Calculated properties

Formula & System & Method & Remark & Upward displacement of the HfCl$_4$ after 251.04 fs [angstrom] & Upward displacement of the HfCl$_4$ after 299.03 fs [angstrom] & Upward displacement of the HfCl$_4$ after 353.03 fs [angstrom] & Upward displacement of the HfCl$_4$ after 410.03 fs [angstrom] & Upward displacement of the HfCl$_4$ after 470.03 fs [angstrom] & Upward displacement of the HfCl$_4$ after 536.03 fs [angstrom] \\
\hline
surface of amorphous HfO$_2$, initially bare, where 7.5 O per nm² are each replaced by 2 Cl & recoil ejection of HfCl4 from the surface, outward-normal kick to the whole HfCl$_4$ group incl. shared ligands, 2 Hf-Cl and 1 Cl-Hf bonds to the surface, Hf 1.39 Å below the highest atom, 1.19 nm² cell, 0 K, single trajectory at 5.693 eV recoil & r²SCAN molecular dynamics & a learned potential made the glass & 3.52 & 4.00 & 4.51 & 5.01 & 5.50 & 6.00 \\